compound, space group, case, method, remark, result
amorphous oxide with a metal composition of In:Ga:Zn = 1:3:6, -, no defects, LAK ΔSCF on r²SCAN geometries, such values missed their lab check; a learned potential made the glass, "Δ⟨BE(O 1s) − BE(Ga 2p)⟩ vs. crystalline β-Ga2O3, average over 8 quenched samples -0.19 eV; Δ⟨BE(O 1s) − BE(Ga 2p)⟩ vs. crystalline β-Ga2O3, lowest of 8 quenched samples -0.27 eV; maximum over 8 quenched samples of the change in the average O 1s minus Ga 2p binding-energy separation relative to crystalline β-Ga2O3 -0.12 eV; 1σ spread of the change in the mean binding energy difference (O 1s − Ga 2p) across 8 quenched samples 0.05 eV; Δ⟨BE(O 1s) − BE(In 3d)⟩ vs crystalline In2O3, mean of 8 quenched samples 0.23 eV; change in the mean O 1s − In 3d binding-energy difference relative to crystalline In2O3, lowest of 8 quenched samples 0.05 eV"
(CH3)3CNH2* → CH3C(CH2)(CH3)NH2* + H* over Mo(110) carrying 1.1 PhMe/nm², -, surface cell area 1.75 nm², harmonic transition-state theory on RPBE//rev-vdW-DF2, "any barrier to entering the layer is left out; may be too fast, as any rise to the separated fragments isn't counted", "log10 of the reactive sticking probability at 300 °C, assuming no blocking by the layer -10.9"
cubic TaC, "Fm-3m, cubic", "hafnium incorporated on the tantalum sublattice (HfTa), chemical-potential range limited by precipitation of the pure elements or by vacancies forming spontaneously, without other compounds as competing phases", optB86b-vdW on r²SCAN geometries, not checked against measurements, "solution energy of Hf under Ta-rich conditions, relative to bulk Hf -1.72 eV; solution energy of Hf under C-rich conditions, relative to bulk Hf -2.31 eV"
cubic RuAl, "Pm-3m, cubic", "atomic C adsorbate on the (110)-oriented surface, C bound to 1 terrace Ru midway between steps, C–C spacing 10.3 Å parallel to the steps, which run along [1-11] between 10.9 Å terraces on non-reconstructed vicinal (5 4 -1)", PBEsol, not checked against measurements; on a coarse k-mesh; may be a saddle, E − E(most stable mid-terrace site) 2.03 eV
NH3(ad) → NH2(ad) + H(ad) on Cp/Ir(211) (Cp precoverage 1.6 × 10¹⁴ cm⁻²), -, surface cell area 1.82 nm², optB88-vdW//rev-vdW-DF2, the same calculation in rev-vdW-DF2 missed its lab check on clean surfaces' barriers, forward activation barrier from the adsorbed reactant 0.98 eV; reverse activation barrier from the separately adsorbed products 1.63 eV
aqueous-phase Si–H scission by OH⁻ in the Si(SiH3)2(OH)-H cluster model of Si, -, "3 additional explicit H₂O, etchant at 1 mol L⁻¹, associative reaction path", ωB97M-V/SMD//B3LYP-D4, "this method missed its lab check; no saddle was found, so a constrained structure stands in for it", "ΔG‡(TS1) vs. separated reactants (Si–O formation, 25 °C) 30.7 kJ mol⁻¹; Gibbs free energy change ΔG on going from the separated reactants to the second TS (Si–H scission) at 25 °C 36.8 kJ mol⁻¹"
"breaking of the Si-O bond in a cluster model of SiO2, Si(OSiH3)(OH)2-OSiH3, on reaction with F⁻ in the aqueous phase", -, "no additional explicit waters, 1 M etchant, associative pathway", PBE0-D3(BJ)/SMD//B3LYP-D4, this method missed its lab check; with so few waters the barrier may be far off, Gibbs energy of activation at 25 °C taken as the largest increase from the reactants or any preceding minimum 41.0 kJ mol⁻¹; log10 of the reaction rate per bond in 1/s from the Eyring equation at 25 °C with 1 M etchant 5.6
cubic ZrC, "Fm-3m, cubic", germanium hopping between interstitial positions, r²SCAN, -, QTAIM charge of Ge in the ground-state configuration -0.89 e; magnetic moment of Ge in the lowest-energy state 0 Bohr magnetons; ΔV_rel (ground state) 20.0 Å³; shortest Ge-C distance in the lowest-energy state 2.12 angstrom; shortest Ge-Zr distance in the lowest-energy state 2.54 angstrom
cubic CoSi2, "Fm-3m, cubic", Zr on Si's site near Si on Co's site, RPBE, not checked against measurements, formation energy relative to that of off-center Zr on Co's site -0.35 eV
"hydroxylated monoclinic ZrO2(-111), with 4.5 bridging OH per nm²", -, "C atom (in C4H9S; bonded to 2 H and 2 C; one of 2 alike) of reacted BuSH (split into C4H9S (on Zr) and H (on O)), coverage 0.75 per nm²", PBEsol ΔSCF on r²SCAN+rVV10 geometries, not checked against measurements; other products may be lower, "core-level C 1s binding-energy shift (relative to C bonded to 2 H and 2 C in gaseous BuSH, the lower in binding energy of 2 such) -1.55 eV"
zinc-blende InP, F-43m, "Ar migration by the interstitial mechanism, path: the lowest for long-range travel, charge 0", r²SCAN, -, migration energy 1.01 eV
"α-AlF3(01-12), six-coordinated site", -, "reaction Al* + 3 F* + Ga(NMe2)3(g) → Al vacancy + AlF2(NMe2)(g) + GaF(NMe2)2(g) at a top Al atom (originally bonded to 6 F), 1.92 nm² surface cell", ωB97M-V//r²SCAN+rVV10, r2SCAN+rVV10 missed its lab check on which materials etch, overall reaction energy per removed atom 5.69 eV